Simulation summary

According to HSE06 with r2SCAN's spin-orbit shift, a W₀.₂₅Mo₀.₇₅S₂/PtSeS heterobilayer has a theoretical bandgap of PtSeS of 2.11 eV and a theoretical bandgap of W0.25Mo0.75S2 of 2.06 eV.
According to r2SCAN meta-GGA, rhodium silicide on top of boron phosphide (001) has an interfacial energy of 1.33 J/m2.
At the HSE06+SOC level, Cd₀.₃₁₂₅Zn₀.₆₈₇₅Se/Zn₀.₅₆₂₅Mg₀.₄₃₇₅S₀.₈₁₂₅Se₀.₁₈₇₅, (001) orientation, at the in-plane lattice constant of Zn₀.₈₇₅Cd₀.₁₂₅Se shows a ΔEc (Zn0.5625Mg0.4375S0.8125Se0.1875 relative to Cd0.3125Zn0.6875Se) of 0.616 eV, a ΔEv (Cd0.3125Zn0.6875Se relative to Zn0.5625Mg0.4375S0.8125Se0.1875) of 0.787 eV, a theoretical bandgap of Cd0.3125Zn0.6875Se of 1.90 eV and a theoretical bandgap of Zn₀.₅₆₂₅Mg₀.₄₃₇₅S₀.₈₁₂₅Se₀.₁₈₇₅ of 3.30 eV.
At the r2SCAN+rVV10 level, triclinic HZO(001) [baddeleyite (001)] on a Ca₂ZnN₂(001) substrate shows a work of separation per unit area of 1.73 J/m2, a shortest nearest-neighbor distance across the interface of 2.22 Å and a dipole-induced potential shift at the interface of 3.05 eV.